Calculated properties

rutile TiO2 with 1 Er for Ti and 1 Ta for Ti in 16 formula units (lowest arrangement found, stress-free, space group Cm, the ideal rutile cell's axes a ≤ b, single domain at 0 K and fixed strain) was studied in GGA-PBEsol (remark: the same calculation in r2SCAN+rVV10 missed its lab check; the rutile cell can't hold a distortion that may lower it; functionals disagree on how polar it is; undoped rutile TiO2 comes out much too soft), where its lowest eigenvalue of ε(0) equals 202, its second-largest principal static dielectric constant equals 222 and its largest principal component of the total (electronic + ionic) static dielectric tensor equals 365.
initially bare 4H-SiC(11-20), after adsorbing 29.8 O per nm² (1.07 nm² cell) was studied in r2SCAN+rVV10 (remark: a rebuilt layer, which a real surface needn't reach), where its average Bader atomic charge before the modification, for lifted surface C bonded to 2 of the added O equals -2.76 e and its mean Bader charge on the modified surface, lifted C bonded to 2 added O equals 1.47 e.